First-principles data

gaseous Au(PH3), name: (phosphine)gold by ωB97X-D3(BJ) => ZPE correction 0.714 eV, lowest vibrational frequency in the harmonic approximation 252 cm⁻¹, ω_max (harmonic) 2498 cm⁻¹
gaseous mmp⁻, singlet, anion of: 1-methoxy-2-methyl-2-propoxyl radical by ωB97X-D3(BJ) => ZPE correction 4.221 eV